Calculated properties

CrPtPdCu in F222 was studied in DFT (r2SCAN), where its mean density of states in a window of roughly ±0.4 eV centred on E_F equals 0.654 states/eV per atom, its spin polarization near the Fermi level equals 51.17 %, its highest Gamma-point phonon wavenumber of the calculated cell equals 254.7 1/cm and its maximum atom-resolved spin moment equals 3.096 Bohr magnetons.

Within hybrid DFT (HSE06), YCoNi₃Sn in P2/m (remark: doubtful: a missing or small moment may come from starting with too little spin, or none) is found to have a mean density of states in a window of roughly ±0.4 eV centred on E_F of 0.466 states/eV per atom, a highest Gamma-point phonon wavenumber of the calculated cell of 320.5 1/cm and a ΔH_mix relative to YNi₄Sn (Cmmm) and YCo₄Sn (Cmmm) of 185.2 meV/atom.